crystal; case; functional; remark; atoms-in-molecules (AIM) net charge on the H atom [e]; approximate partial volume of H [Å3]; largest displacement magnitude among host atoms (on Ta) [angstrom]
additional H atom in a-Ru70Ta30; in one cell, at the most stable site, with nearby atoms Ru 1.79, Ru 1.88, Ta 2.11, Ta 2.24 Å away; DFT-r2SCAN; a learned potential made the glass; -0.34; 2.1; 0.13